Cs3RbBr4 (space group Cmmm) / r2SCAN+rVV10 / electron density-of-states effective mass 0.38 m_0 / conduction band effective density of states N_c at 300 K 5.9e+18 cm⁻³ / energy separation to the next conduction band 0.53 eV / valence-band hole effective mass 2.7 m_0 / density of states effective mass of holes 14 m_0 / valence band effective density of states N_v at 300 K 1.3e+21 cm⁻³
C15H14O3 (space group Pc) / r2SCAN+rVV10 / electron density-of-states effective mass 20 m_0 / conduction band effective density of states N_c at 300 K 2.2e+21 cm⁻³ / energy separation to the next conduction band 0.00 eV / valence-band hole effective mass 13 m_0 / density of states effective mass of holes 7.9 m_0 / valence band effective density of states N_v at 300 K 5.6e+20 cm⁻³
tetragonal Rb₂OsOCl₅ (space group I4mm) / r2SCAN+rVV10 / electron density-of-states effective mass 4.2 m_0 / conduction band effective density of states N_c at 300 K 2.2e+20 cm⁻³ / gap to the next-higher conduction band in the same spin channel 0.31 eV / density of states effective mass of holes 16 m_0 / valence band effective density of states N_v at 300 K 1.6e+21 cm⁻³ / energy offset ΔE to the next same-spin valence band 0.09 eV
orthorhombic K₂CmF₆ (space group Immm) / r2SCAN meta-GGA / electron density-of-states effective mass 6.2 m_0 / conduction band effective density of states N_c at 300 K 3.9e+20 cm⁻³ / energy offset to the CBM of the other spin channel 2.90 eV / valence-band hole effective mass 9.2 m_0 / density of states effective mass of holes 7.0 m_0 / valence band effective density of states N_v at 300 K 4.6e+20 cm⁻³
monoclinic CsKC₄N₆ (space group C2/c) / r2SCAN meta-GGA / electron density-of-states effective mass 0.70 m_0 / conduction band effective density of states N_c at 300 K 1.5e+19 cm⁻³ / energy separation to the next conduction band 0.45 eV / density of states effective mass of holes 19 m_0 / valence band effective density of states N_v at 300 K 2.1e+21 cm⁻³ / energy offset between the first and second valence bands 0.00 eV
trigonal Cs₃MgZn₂F₉ (space group P-3m1) / r2SCAN meta-GGA / electron density-of-states effective mass 0.50 m_0 / conduction band effective density of states N_c at 300 K 8.8e+18 cm⁻³ / energy separation to the next conduction band 2.60 eV / valence-band hole effective mass 6.4 m_0 / density of states effective mass of holes 18 m_0 / valence band effective density of states N_v at 300 K 1.9e+21 cm⁻³
tetragonal CdAu₂F₈ (space group P4/mcc) / r2SCAN meta-GGA / electron density-of-states effective mass 1.7 m_0 / conduction band effective density of states N_c at 300 K 5.7e+19 cm⁻³ / energy separation to the next conduction band 0.36 eV / valence-band hole effective mass 3.3 m_0 / density of states effective mass of holes 5.7 m_0 / valence band effective density of states N_v at 300 K 3.4e+20 cm⁻³
monoclinic Ag₂SiF₈ (space group C2/m) / r2SCAN meta-GGA / electron density-of-states effective mass 6.6 m_0 / conduction band effective density of states N_c at 300 K 4.3e+20 cm⁻³ / gap to the next-higher conduction band in the same spin channel 0.11 eV / valence-band hole effective mass 3.0 m_0 / density of states effective mass of holes 7.9 m_0 / valence band effective density of states N_v at 300 K 5.6e+20 cm⁻³
trigonal RbNaTiBr₆ (space group P312) / r2SCAN+rVV10 / electron density-of-states effective mass 9.3 m_0 / conduction band effective density of states N_c at 300 K 7.1e+20 cm⁻³ / energy separation to the next conduction band 0.00 eV / valence-band hole effective mass 19 m_0 / density of states effective mass of holes 21 m_0 / valence band effective density of states N_v at 300 K 2.3e+21 cm⁻³
K3Ti2TaO8 (space group P-3m1) / r2SCAN meta-GGA / electron density-of-states effective mass 2.1 m_0 / conduction band effective density of states N_c at 300 K 7.9e+19 cm⁻³ / energy separation to the next conduction band 0.00 eV / valence-band hole effective mass 2.4 m_0 / density of states effective mass of holes 6.6 m_0 / valence band effective density of states N_v at 300 K 4.3e+20 cm⁻³
monoclinic SrMnTi(PO₄)₃ (space group Cc) / r2SCAN+U / electron density-of-states effective mass 1.4 m_0 / conduction band effective density of states N_c at 300 K 4.4e+19 cm⁻³ / gap to the next-higher conduction band in the same spin channel 0.49 eV / energy offset to the CBM of the other spin channel 0.98 eV / valence-band hole effective mass 2.2 m_0 / density of states effective mass of holes 1.5 m_0
Sm3InS6 (space group Pnnm) / r2SCAN meta-GGA / electron density-of-states effective mass 0.65 m_0 / conduction band effective density of states N_c at 300 K 1.3e+19 cm⁻³ / energy separation to the next conduction band 0.00 eV / valence-band hole effective mass 1.6 m_0 / density of states effective mass of holes 3.2 m_0 / valence band effective density of states N_v at 300 K 1.4e+20 cm⁻³
NiRhF6 (space group R-3) / r2SCAN+U / electron density-of-states effective mass 13 m_0 / conduction band effective density of states N_c at 300 K 1.1e+21 cm⁻³ / gap to the next-higher conduction band in the same spin channel 2.20 eV / energy offset to the CBM of the other spin channel 2.01 eV / valence-band hole effective mass 12 m_0 / density of states effective mass of holes 18 m_0
tetragonal Cs₄AuBrF₂ (space group I4/mmm) / r2SCAN+rVV10 / electron density-of-states effective mass 1.7 m_0 / conduction band effective density of states N_c at 300 K 5.5e+19 cm⁻³ / energy separation to the next conduction band 0.00 eV / valence-band hole effective mass 0.61 m_0 / density of states effective mass of holes 0.58 m_0 / valence band effective density of states N_v at 300 K 1.1e+19 cm⁻³
cubic Cs₂BiCuBr₆ (space group Fm-3m) / r2SCAN+rVV10 / electron density-of-states effective mass 0.75 m_0 / conduction band effective density of states N_c at 300 K 1.6e+19 cm⁻³ / energy separation to the next conduction band 2.14 eV / valence-band hole effective mass 0.48 m_0 / density of states effective mass of holes 1.3 m_0 / valence band effective density of states N_v at 300 K 3.9e+19 cm⁻³
monoclinic KLuFeS₃ (space group Cm) / r2SCAN meta-GGA / electron density-of-states effective mass 6.4 m_0 / conduction band effective density of states N_c at 300 K 4e+20 cm⁻³ / gap to the next-higher conduction band in the same spin channel 0.13 eV / energy offset to the CBM of the other spin channel 0.20 eV / valence-band hole effective mass 13 m_0 / density of states effective mass of holes 4.0 m_0
trigonal Ca₃Mg₂Cu₂As₄ (space group P-3m1) / r2SCAN meta-GGA / electron density-of-states effective mass 1.7 m_0 / conduction band effective density of states N_c at 300 K 5.5e+19 cm⁻³ / energy separation to the next conduction band 0.05 eV / valence-band hole effective mass 0.28 m_0 / density of states effective mass of holes 0.78 m_0 / valence band effective density of states N_v at 300 K 1.7e+19 cm⁻³
triclinic C₂₄H₄₄Cu₂O₁₀ (space group P-1) / r2SCAN+rVV10 / electron density-of-states effective mass 19 m_0 / conduction band effective density of states N_c at 300 K 2.1e+21 cm⁻³ / gap to the next-higher conduction band in the same spin channel 2.71 eV / density of states effective mass of holes 18 m_0 / valence band effective density of states N_v at 300 K 1.9e+21 cm⁻³ / energy offset ΔE to the next same-spin valence band 0.06 eV
cubic Cs₂SrHgCl₆ (space group Fm-3m) / r2SCAN+rVV10 / electron density-of-states effective mass 0.48 m_0 / conduction band effective density of states N_c at 300 K 8.2e+18 cm⁻³ / energy separation to the next conduction band 2.64 eV / valence-band hole effective mass 1.2 m_0 / density of states effective mass of holes 8.9 m_0 / valence band effective density of states N_v at 300 K 6.7e+20 cm⁻³
tetragonal Mg₁₄CoFeO₁₆ (space group P4/mmm) / r2SCAN+U / electron density-of-states effective mass 20 m_0 / conduction band effective density of states N_c at 300 K 2.3e+21 cm⁻³ / gap to the next-higher conduction band in the same spin channel 0.92 eV / density of states effective mass of holes 23 m_0 / valence band effective density of states N_v at 300 K 2.7e+21 cm⁻³ / energy offset ΔE to the next same-spin valence band 0.90 eV
Ag2CdGeTe2Se2 (space group C2) / r2SCAN+rVV10 / electron density-of-states effective mass 0.079 m_0 / conduction band effective density of states N_c at 300 K 5.6e+17 cm⁻³ / energy separation to the next conduction band 1.67 eV / valence-band hole effective mass 0.75 m_0 / density of states effective mass of holes 1.3 m_0 / valence band effective density of states N_v at 300 K 3.6e+19 cm⁻³
triclinic PuVF₆ (space group P-1) / r2SCAN+U / electron density-of-states effective mass 12 m_0 / conduction band effective density of states N_c at 300 K 1e+21 cm⁻³ / gap to the next-higher conduction band in the same spin channel 0.50 eV / energy offset to the CBM of the other spin channel 1.31 eV / density of states effective mass of holes 16 m_0 / valence band effective density of states N_v at 300 K 1.6e+21 cm⁻³
Rb2KNaBr4 (space group P2/m) / r2SCAN+rVV10 / electron density-of-states effective mass 0.37 m_0 / conduction band effective density of states N_c at 300 K 5.7e+18 cm⁻³ / energy separation to the next conduction band 1.22 eV / valence-band hole effective mass 3.2 m_0 / density of states effective mass of holes 5.0 m_0 / valence band effective density of states N_v at 300 K 2.8e+20 cm⁻³
trigonal CaMg₂N₂ (space group P-3m1) / r2SCAN meta-GGA / electron density-of-states effective mass 0.26 m_0 / conduction band effective density of states N_c at 300 K 3.3e+18 cm⁻³ / energy separation to the next conduction band 2.15 eV / valence-band hole effective mass 1.2 m_0 / density of states effective mass of holes 1.7 m_0 / valence band effective density of states N_v at 300 K 5.6e+19 cm⁻³